Simulation summary

We ran r²SCAN on an additional F atom in a-Ta75Si25 (one supercell, highest-energy transition state of the easiest percolating path, with Ta atoms at 2.10, 2.11 and 2.47 Å) (remark: a learned potential made the glass) and found that its imaginary vibrational frequency of F in the fixed host (lowest of three modes) is 166 cm⁻¹, its vibrational frequency of F in the fixed host (middle of three modes) is 365 cm⁻¹ and its vibrational frequency of F in the fixed host (highest of three modes) is 378 cm⁻¹.